Computed values

Crystal	Symmetry	Case	Method	Remark	Result
Au10InSn	C2/m	-	vdW-DF3-opt2	-	V/N 18.3 Å³ per atom
K3AuS2	R-3c	-	HSE06	-	theoretical energy gap 3.50 eV
cubic InRuBa2O6	Fm-3m	ε_biax = +1.5% in the (111) plane, all other strains zero	PBEsol	not the ground state	magnetic moment per atom 0.30 μB/atom
YAgPb2S4	P2/m	-	RS-DDH	-	theoretical Eg (direct) 1.901 eV
hexagonal Al2Ni4ZrSc	P-6m2	-	HSE06	-	theoretical energy gap 0.00 eV
cubic BaCuF3	Pm-3m	-	PBEsol	-	bulk elastic modulus 78 GPa
rhombohedral Al7As5Sb2	R3m	P = 1.5 GPa	HSE06	without LO-TO splitting	top zone-centre optical mode 397 cm⁻¹
tetragonal AlZn2KO4	I-42m	-	r²SCAN+D4	-	ΔHf -2.16 eV per atom
delafossite PdCoO2	R-3m	-1.6% biaxial strain in the (10-10) plane	r2SCAN	-	density of electronic states g(E) within roughly 0.2 eV on either side of the Fermi level 0.113 states/eV per atom; strain energy Es 8.292 meV per atom; mean in-plane stress σ∥ (positive = tensile) -8.474 GPa
tetragonal PbMnSeTe	P4mm	-	HSE06	not the ground state	maximum spin magnetic moment on a single atom 4.600 μ_B
orthorhombic Ta3WC4	Amm2	-	HSE06	-	density of electronic states g(E) within roughly 0.2 eV on either side of the Fermi level 0.350 states/eV per atom
tetragonal Ag4LiBr5	I4/m	-	PBEsol	-	bulk elastic modulus 46 GPa
tetragonal ZnCuAgSiSe4	I-4	-	HSE06	-	theoretical energy gap 1.45 eV
Ta2NbAsP2	Amm2	-3% uniaxial strain along [001], other dimensions held	PBEsol	-	lowest optical-branch frequency at the BZ center (negative for an imaginary mode) 140.5 cm⁻¹
monoclinic ordered MoS0.5Se0.5Te	Pm	-	rVV10	-	ΔHf -0.40 eV per atom
CuPt2NiAl4	Cmmm	-	PBEsol	-	lowest optical-branch frequency at the BZ center (negative for an imaginary mode) 59.41 cm⁻¹; electron-phonon coupling constant λ 0.653; electronic mean free path at T = 300 K 10.27 nm
rhombohedral ordered In0.5Ga0.5As	R3m	-	PET-OMAD-S (machine-learned potential)	-	V/N 25.5 Å³ per atom
monoclinic SnCdCu2SeTe3	Cm	-	AM05	-	theoretical energy gap 0.00 eV
rhombohedral BiTaLi2O6	R3	ε_biax = +1.5% in the (0001) plane, all other strains zero	r2SCAN	-	strain energy Es 4.195 meV per atom; mean in-plane stress σ∥ (positive = tensile) 3.947 GPa
trigonal Zn3Mg3S5Se	P3m1	-	r²SCAN+D3(BJ)	-	mean clamped-ion dielectric constant 4.663; isotropically averaged refractive index n(λ → ∞) 2.159; Δn (ne − no) -0.041
zinc-blende CoN	-	-	AM05	-	V/N 9.2 Å³ per atom
tetragonal ordered In0.2Ga0.8P0.6As0.4	I-4m2	-	PBEsol	-	C13 54.42 GPa; C33 116.7 GPa; C44 53.29 GPa; isotropic Poisson ratio (VRH) 0.258; hardness (Vickers, empirical estimate) 6.497 GPa; longitudinal sound speed in the polycrystalline material 5.250 km/s
tetragonal MnMgSi	P4/nmm	-	rVV10	not the ground state	ΔHf -0.19 eV per atom
rhombohedral TiZrHfS6	R3	-	optB88-vdW	-	ΔHf -1.77 eV per atom